Calculated properties

HgSnCl4 (space group C2/c, #15) by r²SCAN+rVV10 → effective hole mass for density of states calculations 6.1 m0, 300 K effective density of valence-band states NV 3.7e+20 per cm³, energy spacing of the two uppermost valence bands 0.29 eV
CrTiBr6 (space group C2/c, #15) by r²SCAN+U+rVV10 → effective hole mass for density of states calculations 7.4 m0, 300 K effective density of valence-band states NV 5e+20 per cm³, energy offset ΔE to the next same-spin valence band 0.00 eV
HgPoI (space group C2/m, #12) by r²SCAN+rVV10 → effective hole mass for density of states calculations 0.92 m0, 300 K effective density of valence-band states NV 2.2e+19 per cm³, energy spacing of the two uppermost valence bands 0.73 eV
C10H10N2O7S2Zn2 (space group C2/c) by r²SCAN+rVV10 → effective hole mass for density of states calculations 6.2 m0, 300 K effective density of valence-band states NV 3.9e+20 per cm³, energy spacing of the two uppermost valence bands 0.00 eV
Pd2Se3 (space group Pmmn, #59) by r²SCAN+rVV10 → effective hole mass for density of states calculations 1.4 m0, 300 K effective density of valence-band states NV 4.4e+19 per cm³, energy spacing of the two uppermost valence bands 0.46 eV
AgSeF5 (space group Pnma, #62) by r²SCAN+rVV10 → effective hole mass for density of states calculations 17 m0, 300 K effective density of valence-band states NV 1.7e+21 per cm³, energy spacing of the two uppermost valence bands 0.00 eV
Cd(BF4)I (space group C2/m, #12) by r²SCAN+rVV10 → effective hole mass for density of states calculations 3.6 m0, 300 K effective density of valence-band states NV 1.7e+20 per cm³, energy spacing of the two uppermost valence bands 0.44 eV
NiTeSe2 (space group P21, #4) by r²SCAN+rVV10 → effective hole mass for density of states calculations 2.0 m0, 300 K effective density of valence-band states NV 7e+19 per cm³, energy spacing of the two uppermost valence bands 0.41 eV
In2SnSe3 (space group P21/m) by r²SCAN+rVV10 → effective hole mass for density of states calculations 1.3 m0, 300 K effective density of valence-band states NV 3.5e+19 per cm³, energy spacing of the two uppermost valence bands 0.43 eV
Sc2IBr3 (space group C2/m) by r²SCAN+rVV10 → effective hole mass for density of states calculations 3.4 m0, 300 K effective density of valence-band states NV 1.6e+20 per cm³, energy offset ΔE to the next same-spin valence band 0.09 eV
ZrSe2Br2 (space group C2/m, #12) by r²SCAN+rVV10 → effective hole mass for density of states calculations 5.4 m0, 300 K effective density of valence-band states NV 3.2e+20 per cm³, energy spacing of the two uppermost valence bands 0.39 eV
Na2HPO3·5H2O (space group Pmn21, #31) by r²SCAN+rVV10 → effective hole mass for density of states calculations 19 m0, 300 K effective density of valence-band states NV 2e+21 per cm³, energy spacing of the two uppermost valence bands 0.00 eV
ThS3 (space group Cmcm, #63) by r²SCAN+rVV10 → effective hole mass for density of states calculations 1.8 m0, 300 K effective density of valence-band states NV 6.1e+19 per cm³, energy spacing of the two uppermost valence bands 0.44 eV
PdAu2F6 (space group P-1) by r²SCAN+rVV10 → effective hole mass for density of states calculations 6.8 m0, 300 K effective density of valence-band states NV 4.5e+20 per cm³, energy spacing of the two uppermost valence bands 0.44 eV
C6H10CdCl4N2 (space group P21/c, #14) by r²SCAN+rVV10 → effective hole mass for density of states calculations 1.4 m0, 300 K effective density of valence-band states NV 4.2e+19 per cm³, energy spacing of the two uppermost valence bands 0.13 eV
AgC4N3 (silver(I) tricyanomethanide) (space group Ima2, #46) by r²SCAN+rVV10 → effective hole mass for density of states calculations 6.2 m0, 300 K effective density of valence-band states NV 3.9e+20 per cm³, energy spacing of the two uppermost valence bands 0.01 eV
LiVO2Cl2 (space group P21) by r2SCAN → effective hole mass for density of states calculations 6.3 m0, 300 K effective density of valence-band states NV 4e+20 per cm³, energy spacing of the two uppermost valence bands 0.00 eV
TlMnGe2Cl8 (space group P-1, #2) by r²SCAN+U+rVV10 → effective hole mass for density of states calculations 2.7 m0, 300 K effective density of valence-band states NV 1.1e+20 per cm³, energy offset ΔE to the next same-spin valence band 0.01 eV
HoSbBr6 (space group C2, #5) by r²SCAN+rVV10 → effective hole mass for density of states calculations 3.9 m0, 300 K effective density of valence-band states NV 1.9e+20 per cm³, energy spacing of the two uppermost valence bands 0.76 eV
C10H12CdN10O4S2 (space group P21/c, #14) by r²SCAN+rVV10 → effective hole mass for density of states calculations 12 m0, 300 K effective density of valence-band states NV 1e+21 per cm³, energy spacing of the two uppermost valence bands 0.00 eV
Pt2IrO6 (space group C2/m, #12) by r²SCAN+rVV10 → effective hole mass for density of states calculations 5.5 m0, 300 K effective density of valence-band states NV 3.2e+20 per cm³, energy offset ΔE to the next same-spin valence band 0.08 eV
MgCrCl4 (space group C2/c, #15) by r²SCAN+U+rVV10 → effective hole mass for density of states calculations 8.6 m0, 300 K effective density of valence-band states NV 6.4e+20 per cm³, energy offset ΔE to the next same-spin valence band 0.00 eV
ZrGeTe3Se (space group Cmc21, #36) by r²SCAN+rVV10 → effective hole mass for density of states calculations 0.63 m0, 300 K effective density of valence-band states NV 1.3e+19 per cm³, energy spacing of the two uppermost valence bands 0.25 eV
IrInH6 (space group C2, #5) by r²SCAN+rVV10 → effective hole mass for density of states calculations 0.72 m0, 300 K effective density of valence-band states NV 1.5e+19 per cm³, energy spacing of the two uppermost valence bands 0.19 eV